formula & case & functional & remark & thermochemical threshold energy at 0 K [eV] \\
\hline
the gas-phase dissociative electron attachment e⁻ + SiH3(SMe) → SiH2(SMe)⁻ + H & - & B2GP-PLYP-D3(BJ)//ωB97X-D3(BJ) & not checked against measurements & 2.15 \\
gas-phase dissociative electron attachment e⁻ + AsHMe2 → AsHMe + CH3⁻ & - & CCSD(T)//ωB97X-D3(BJ) & not checked against measurements & 2.63 \\
gas-phase ion-pair formation e⁻ + GaMe(OMe) → GaMe⁺ + OCH3⁻ + e⁻ & - & B2GP-PLYP-D3(BJ)//ωB97X-D3(BJ) & not checked against measurements & 8.64 \\
ionizing collision of an electron with a free SnCl₃Br molecule producing SnCl₃ + Br⁺ + 2e & - & B2GP-PLYP-D3(BJ)//ωB97X-D3(BJ) & not checked against measurements & 14.67 \\
ionizing collision of an electron with a free SiOClBr molecule producing SiOBr + Cl⁺ + 2e & - & r2SCAN-D4//ωB97X-D3(BJ) & not checked against measurements & 17.20 \\
gas-phase ion-pair formation e⁻ + c-C4H2F4 → C4H2F3⁺ (SMILES F[C]1C=CC1(F)F) + F⁻ + e⁻ & parent molecule: 3,3,4,4-tetrafluorocyclobutene & CCSD(T)//ωB97X-D3(BJ) & not checked against measurements & 9.50 \\
the gas-phase ion-pair formation e⁻ + CrOF4 → CrOF3⁺ + F⁻ + e⁻ & - & r2SCAN-D4//ωB97X-D3(BJ) & not checked against measurements & 9.88 \\
gas-phase dissociative ionization e⁻ + tBuCl → CH3CClCH3⁺ + CH3 + 2 e⁻ & parent molecule: tert-butyl chloride & r2SCAN-D4//ωB97X-D3(BJ) & - & 10.51 \\